crystal & symmetry & functional & ρ [g/cm^3] & energy relative to the most stable decomposition products [meV/atom] & crystal binding energy relative to isolated atoms [eV per atom] \\
\hline
InPaN$_2$ & R-3m & r2SCAN & 8.57 & 323 & 5.57 \\